Calculated properties

rev-vdW-DF2 run on MoN₄RuTi₂ (P6̄m2), keeping the Ti₂NbMoN₄ lattice finished: density of states within about 0.2 eV of the Fermi level = 0.576 states/eV per atom
optB86b-vdW run on YTi2 (R-3m) finished: density of states within about 0.2 eV of the Fermi level = 1.425 states/eV per atom, mean Fermi velocity = 2.372 10⁵ m/s
DFT-r2SCAN run on C₄SiTiW₂ (P3m1), (0001)-plane biaxial strain: +2% finished: density of states within about 0.2 eV of the Fermi level = 0.478 states/eV per atom, energy relative to the unstrained cell = 9.660 meV/atom, mean in-plane stress, positive in tension = 6.157 GPa
SG4 run on GaAl2P3 (Immm) finished: density of states within about 0.2 eV of the Fermi level = 0.413 states/eV per atom
r²SCAN+rVV10 run on CInZr₂ (R3̄m) finished: density of states within about 0.2 eV of the Fermi level = 0.259 states/eV per atom, mean Fermi velocity = 5.940 10⁵ m/s
LDA (VWN) run on NaS₂Sn (R3̄m) finished: density of states within about 0.2 eV of the Fermi level = 0.533 states/eV per atom, mean Fermi velocity = 3.574 10⁵ m/s
DFT (LDA) run on A15 W, (110)-plane biaxial strain: +1.2% finished: density of states within about 0.2 eV of the Fermi level = 0.317 states/eV per atom, energy relative to the unstrained cell = 7.391 meV/atom, mean in-plane stress, positive in tension = 6.266 GPa
SOGGA run on Cd3Cu (Pmm2), on the lattice of Ag3Cu finished: density of states within about 0.2 eV of the Fermi level = 0.219 states/eV per atom
DFT-PBEsol run on AgMgSr₂ (R3m) finished: density of states within about 0.2 eV of the Fermi level = 0.760 states/eV per atom, mean Fermi velocity = 4.687 10⁵ m/s, shear modulus (Hill average) = 7.69 GPa, Young's modulus (Hill average) = 20.28 GPa, elastic constant C11 = 35.92 GPa, elastic constant C12 = 20.38 GPa
MS0 run on TaB (Cmcm) finished: density of states within about 0.2 eV of the Fermi level = 0.203 states/eV per atom, mean Fermi velocity = 6.880 10⁵ m/s
r²SCAN+rVV10 run on NbSe₂Te₂W (P3m1) finished: density of states within about 0.2 eV of the Fermi level = 0.526 states/eV per atom
PBEsol+SOC run on FeGeNi₂ (Fm3̄m) finished: density of states within about 0.2 eV of the Fermi level = 0.866 states/eV per atom, largest spin moment on one atom = 2.748 μB, largest orbital moment on one atom, in size = 0.054 μB
OFR2 run on CSb₂Sc₂Y₂ (I4/mmm) finished: density of states within about 0.2 eV of the Fermi level = 0.934 states/eV per atom
OFR2 run on HfRuRh2B (P4/mmm) finished: density of states within about 0.2 eV of the Fermi level = 0.572 states/eV per atom
WC run on Au₃Ca₂Sr (P4/mmm), keeping the SrCa₂Zn₃ lattice finished: density of states within about 0.2 eV of the Fermi level = 0.696 states/eV per atom
DFT-PBEsol run on Pt₂Si₃ (P6₃/mmc) finished: density of states within about 0.2 eV of the Fermi level = 0.291 states/eV per atom